Si₂Sb₃AsO₁₄ (#143) by SCAN (remark: doubtful: it includes the strain energy of another functional's geometry) → energy of mixing from SiSb2O7 and SiAs2O7 in the P63/m structure 9.878 meV/atom
Ga₅P₂As₃ (#44), (100) slab, 7.9 Å thick layer by r²SCAN → ionization potential 5.36 eV
AlIn₅Ga₂Te₃Se₅ (#6) by PBE+D3(BJ) → energy of formation -0.40 eV per atom
CsRbAg₄I₆ (#38) by PBEsol → longitudinal speed of sound in a polycrystal 1.957 km/s, transverse speed of sound in a polycrystal 1.053 km/s, elastic Debye temperature 104.2 K